Simulation summary

- anatase TiO2:P,N (1 P replacing Ti, 1 N replacing O, 16-formula-unit cell), lowest in energy of the arrangements tried, cell shape and volume relaxed, space group P1, parent anatase cell axes with a ≤ b: PBEsol on r2SCAN+rVV10 geometries (remark: not checked against measurements) site-averaged aa component of the Ti Born effective charge tensor 6.43 e, ⟨Z*_bb⟩ of Ti 6.07 e, site-averaged BEC of Ti along c 5.56 e, site-averaged aa component of the P Born effective charge tensor 4.58 e, ⟨Z*_bb⟩ of P 4.90 e, site-averaged BEC of P along c 4.57 e